{"formula": "trigonal VAuBe₄", "sg": "P3̄m1", "xc": "DFT (r2SCAN)", "magnetic moment [μB/atom]": 0.00}
{"formula": "trigonal Pb₂ScSbO₆", "sg": "P312", "xc": "hybrid DFT (HSE06)", "theoretical minimum direct energy gap [eV]": 4.17, "ρ_calc [g cm⁻³]": 4.82, "decomposition energy (negative if stable) [meV atom⁻¹]": 16}
{"formula": "CuBO2", "sg": "I-42d", "xc": "hybrid DFT (HSE06)", "theoretical VBM–CBM gap [eV]": 2.90}
{"formula": "triclinic Zn₂B₂O₅", "sg": "P1̄", "xc": "DFT (r2SCAN)", "electron effective mass [mₑ]": 0.44}
{"formula": "beta-GaS", "sg": "P63/mmc", "xc": "r²SCAN+rVV10", "highest hole effective mass in any crystal direction [mₑ]": 2.49, "splitting between the top two valence bands at the VBM [eV]": 1.39, "minimum CB to CB+1 separation ΔE_min around the CBM [eV]": 0.23, "smallest energy separation to the next band among states near the valence band maximum [eV]": 1.01, "average in-plane hole effective mass [mₑ]": 2.49}
{"formula": "Ba5SrC12O12N12", "sg": "R32", "xc": "hybrid DFT (HSE06)", "theoretical minimum direct energy gap [eV]": 6.01}
{"formula": "tetragonal NaTlS", "sg": "P4/nmm", "xc": "r²SCAN+rVV10", "V/N [A^3/atom]": 24.8}
{"formula": "orthorhombic CsLuZnSe₃", "sg": "Cmcm", "xc": "a calculation of effective masses (r²SCAN on HSE06's structure, without spin-orbit coupling)", "avg. m_h* [mₑ]": 0.70, "m*_DOS,e [mₑ]": 1.11, "electron effective mass in the lightest direction [mₑ]": 0.24, "m*_e along the heaviest axis [mₑ]": 2.76, "energy separation to the next conduction band at the CBM [eV]": 0.54, "valence-band DOS effective mass [mₑ]": 1.25}